DFT results

With harmonic transition-state theory on r2SCAN+rVV10//rev-vdW-DF2, we obtain for CH$_3$C(C)NCHCHN* dissociation into CH$_3$CC* and NCHCHN* on the Al/Ni-terminated NiAl(110) surface (remark: the same calculation in rev-vdW-DF2 missed its lab check on barriers) a log10 of the forward rate constant in s⁻¹ (200 °C) of 2.0, a log10 of the forward rate constant in s⁻¹ (300 °C) of 4.0, a log10 of the forward rate constant in s⁻¹ (400 °C) of 5.3 and a log10 of the backward rate constant in s⁻¹ (300 °C, per site at unit coverages) of 3.6.

Calculations on the reaction O-H* + MoOCl4 → O-MoOCl3* + HCl on native copper oxide modeled as Cu$_2$O(100) with 5.6 bridging OH nm⁻² (1.43 nm² supercell) with r2SCAN+rVV10 yield a length of the new Mo-O bond in the product of 1.90 Å.